Simulation summary

## monoclinic NaHTe in P21/m
r2SCAN results
volume: 24.1 Å³ per atom

## trigonal K2PbMgI6 in P312
r²SCAN+rVV10 results
volume: 41.6 Å³ per atom

## tetragonal CsPdH4 in P4/mmm
r²SCAN+rVV10 results
volume: 12.8 Å³ per atom

## triclinic Hg3V2O8 in P-1
r²SCAN+rVV10 results
volume: 13.6 Å³ per atom

## rhombohedral YPt3H in R3m
PBEsol results
volume: 14.2 Å³ per atom

## cubic ordered LiMg0.5Zn0.5 in Fm-3m
r2SCAN results
volume: 16.6 Å³ per atom

## GeH2 in Cmcm
r²SCAN+rVV10 results
volume: 13.4 Å³ per atom

## orthorhombic ordered CrSe0.5S0.5 in C222
r2SCAN results
volume: 21.3 Å³ per atom